Computed values

| Compound | Case | Method | Curie temperature T_C in the mean-field approximation (linear-response method) [K] |
|---|---|---|---|
| C15 ScFe2 | transition: Curie | PBE linear response, mean field | 901 |